bare monoclinic WO3(001), ordered monolayer of the carboxylic acid C9H18O2 (R-COOH → RCOO* + H*, R = octyl, H* on a surface anion), 3.69 molecules per nm², 2 per cell
functional: r²SCAN+rVV10 on rev-vdW-DF2 geometries
remark: not checked against measurements; protons moved, so the layer isn't quite the equation's product
reaction energy per molecule (from the uncoated surface and the gas, negative if favourable): -1.97 eV

W(110) (clean surface), reaction MoO2Cl2 → MoO2Cl* + Cl* at a full inhibitor layer of pyridine (bound by pyridine → C5H4N* + ½ H2; 4.7 per nm²), 1.48 nm² surface unit cell, gas-phase pressure of 10 Pa
functional: transition-state theory on rev-vdW-DF2//r²SCAN+rVV10
remark: not checked against measurements; from a constrained structure, not a true saddle; other bonds change too; the adsorbed precursor is ionized, so this holds only at about one per cell; the inhibitors move aside, over an unknown barrier; the top may be a constrained point on the way into the layer; with estimated vibrations
log10 of the net rate per site in s⁻¹, ignoring competing reactions (250 °C): -5.1
log10 of the net rate per site in s⁻¹, ignoring competing reactions (400 °C): -4.1
log10 of the net rate per site in s⁻¹, ignoring competing reactions (550 °C): -4.3

Mo(321) with adsorbed N(CH$_3$)$_2$
functional: rev-vdW-DF2
remark: this method missed its lab check
formation energy (against CH4(g), NH3(g) and H2(g)): 0.02 eV

bare (0001) surface of β-Si$_3$N$_4$, band of the antisymmetric C-H stretch of CH2 bonded to C and N (one mode per cell) at the reacting site after the step Hf(NEtMe)4 → Hf(NEtMe)3* + NEtMe*, lateral cell size 1.5 nm²
functional: rev-vdW-DF2
remark: not checked against measurements; the product may have lower forms
infrared intensity (per cell, field normal to the surface): 20 km/mol

reaction H$_2$O$_2$ + Y(OH)$_2$(OYF$_2$(H$_2$O))(H$_2$O) → YF$_2$(OOH)(H$_2$O) + Y(OH)$_3$(H$_2$O) in water, undissociated solutes at 1 mol L⁻¹ in pure water, no explicit solvent molecules
functional: ωB97M-V/SMD//B3LYP-D4
remark: checked against only a few measurements
Gibbs energy of reaction at 25 °C: 22.1 kJ/mol
electronic energy of reaction: 37.2 kJ/mol

Cu (#225), cleavage fracture on a (100) plane decorated with Sn_Cu substitutional defects, 1 Sn per 4 primitive in-plane unit cells (planar density 3.92 × 10¹⁴ cm⁻²), electrically neutral cell, fracture plane between layers initially 1.79 Å apart
functional: r2SCAN meta-GGA
remark: not checked against measurements
relaxed work of separation (both faces together): 2.53 J/m²

layer of adsorbed C$_2$H$_5$ on aluminum-terminated Al$_3$Ti (110), simulation cell of 1.4 nm² in the surface plane
functional: rev-vdW-DF2
remark: not checked against measurements
mean formation energy per adsorbate (0.7 per nm², against CH4(g) and H2(g)): 1.19 eV
mean formation energy per adsorbate (2.9 per nm², against CH4(g) and H2(g)): 1.13 eV
mean formation energy per adsorbate (4.3 per nm², against CH4(g) and H2(g)): 1.10 eV
mean formation energy per adsorbate (5.0 per nm², against CH4(g) and H2(g)): 1.15 eV
mean formation energy per adsorbate (5.7 per nm², against CH4(g) and H2(g)): 1.21 eV
mean formation energy per adsorbate (6.4 per nm², against CH4(g) and H2(g)): 1.28 eV

ZrAuGa (#187), crystal structure from r2SCAN
functional: r²SCAN + Boltzmann transport with a constant mean free path
remark: this method missed its lab check; the mean Hall coefficient's sign depends on the scattering that is assumed; the bands' parts of the mean Hall coefficient nearly cancel, so unequal scattering could change even its sign
ordinary weak-field Hall coefficient at 295 K (negative if electron-like) (field along a): -18.9 ×10⁻¹⁰ m³/C
ordinary weak-field Hall coefficient at 295 K (negative if electron-like) (field along c): 22.6 ×10⁻¹⁰ m³/C
ordinary weak-field Hall coefficient at 295 K (negative if electron-like) (averaged over directions): -5.06 ×10⁻¹⁰ m³/C

SiBCN glass (H atomic fraction 8%, model stoichiometry Si$_{28}$B$_{24}$N$_{54}$C$_8$H$_{10}$), reaction B-C + H2 → B-H + H-C of one molecule with one B-C bond, at one 1.72 Å B–C bond selected for a low transition-state energy, attacked B coordinated by 1 N and 2 C, leaving C by 4 B at 87°, 109° and 119° to that bond
functional: r²SCAN+rVV10
remark: this method missed its lab check on reaction energies; the glass is a bond-switching model; this glass's gap and easiest reactions may be those of defects
reaction energy (from the free gas and the empty glass, negative if favourable): -0.96 eV

LuPdSn (#189), crystal structure from r2SCAN
functional: r²SCAN + SOC + Boltzmann transport with a constant mean free path
remark: the same calculation in r2SCAN missed its lab check; so anisotropic that a polycrystal's value can lie far from the mean
ordinary weak-field Hall coefficient at 295 K (negative if electron-like) (field along a): 0.990 ×10⁻¹⁰ m³/C
ordinary weak-field Hall coefficient at 295 K (negative if electron-like) (field along c): 24.0 ×10⁻¹⁰ m³/C
ordinary weak-field Hall coefficient at 295 K (negative if electron-like) (averaged over directions): 8.67 ×10⁻¹⁰ m³/C

CoSi (#198), free-standing (100) slab, 0.66 nm thick,, 12 atomic layers, Co/Si termination on both surfaces, each cut 0.87 Å above the next Co/Si layer, ordered O adlayer on the top surface at 5.2 atoms/nm², T = 300 K, transport along the lower-conductance in-plane <100> direction
functional: PBEsol on rescaled r²SCAN geometries
remark: not checked against measurements
ballistic conductance per width (Fermi level shifted by -0.2 eV): 1.60 G₀/nm
ballistic conductance per width (Fermi level shifted by -0.1 eV): 1.68 G₀/nm
ballistic conductance per width (Fermi level shifted by +0.1 eV): 2.13 G₀/nm
ballistic conductance per width (Fermi level shifted by +0.2 eV): 2.93 G₀/nm

Ni(CH$_3$CH(CH$_3$)NC(CH$_3$)NC(CH$_3$)CH$_3$) adsorbate on the NiAl(110) slab with a terminating layer of Al and Ni
functional: rev-vdW-DF2
remark: this method missed its lab check
formation energy (against Ni(s), CH4(g), NH3(g) and H2(g)): 6.90 eV